Within HSEsol, the (010) surface of In2Ga2BAs5 (Cm) (7.9 Å film) is found to have a calculated smallest direct gap of 1.463 eV.
Within r2SCAN, a Bi2S3(0001) slab (R-3c) (9.3 Å film) is found to have a calculated smallest direct gap of 1.471 eV. Measurements on Bi2S3 (Pnma) find a smallest direct gap of 1.7 eV (electrodeposited film).
Within r2SCAN, an AgBi2O3F(010) slab (P21/m) (5.3 Å film) is found to have a calculated smallest direct gap of 2.197 eV.
Within LDA, a (10-10) film of CsBr (about 13 Å thick, with K for the outermost Cs) is found to have a calculated smallest direct gap of 3.939 eV.